crystal & symmetry & experimental value & method & result \\
\hline
Na$_{2}$O$_{7}$W$_{2}$ & Cmc2$_{1}$, orthorhombic & - & DFT-HSE06 & calculated minimum direct energy gap 3.84 eV \\
As$_{4}$Se$_{4}$ & P2$_{1}$/c, monoclinic & density 4.811 g/cm³ (monoclinic); As4Se4 (amorphous): optical gap 1.55 eV (298 K, glass; edge at 15% transmission, 0.178 cm thick (absorption about 8 cm-1), optical transmission) & HSE06+D3 & calculated minimum direct energy gap 1.90 eV; calculated band gap with SOC 1.49 eV; mass density 5.23 g/cc; formation energy ΔE$_{cp}$ relative to the most competing phases 16 meV/atom \\
ZnGeSbAs & Cc & - & DFT-HSE06 & calculated minimum direct energy gap 0.77 eV; calculated band gap with SOC 0.64 eV \\
N$_{2}$OZr$_{2}$ & C2/m, monoclinic & - & DFT-HSE06 & calculated minimum direct energy gap 3.15 eV; calculated band gap with SOC 2.89 eV \\